DFT results

Calculations on the reaction Si-N + HCl → Si-Cl + H-N of one molecule with one Si-N bond in a-SiCN:H with 39 at.% H (modeled as Si₃₆N₂₂C₂₈H₅₄) (at one 1.79 Å bond picked for a low product and as typical, with the attacked Si bonded to 4 N, and the leaving N to 3 Si at angles of 112° and 127° to the bond) with PBE0-D3(BJ) on r²SCAN+rVV10 geometries (remark: the glass is a bond-switching model) yield a computed zone-center band gap of the bare supercell before adding the molecule of 5.46 eV, a computed Eg(Γ) of the cell in the reactant complex of 5.48 eV and a computed Eg (supercell, Γ, product state) of 5.47 eV.
With rev-vdW-DF2//r²SCAN+rVV10, we obtain for the reaction O-[C3H9Si]* + AlMe2(OiPr) → O-AlMe(OiPr)* + [C3H9Si]Me (AlMe2(OiPr) = isopropoxodimethylaluminium) at a full inhibitor layer of (dimethylamino)trimethylsilane (bound by SiMe3(NMe2) + H* → SiC3H9* + C2H7N; 2.7 per nm²) on amorphous Al2O3 with 7.2 OH per nm² (1.11 nm² cell) (remark: not checked against measurements; one patch of a glass that a learned potential made; the slab has a lower form) an ETS relative to the separated reactants of 0.42 eV, a reaction barrier from the adsorbed state of 1.45 eV, a reaction energy before product desorption, relative to the separated reactants of -0.74 eV and an E(separated products) − E(separated reactants) of -0.49 eV.